Simulation summary

Compound  Symmetry  Theory  E_f [eV/atom]
Ag2SrSiS4  I-42m  DFT-PBE  -0.87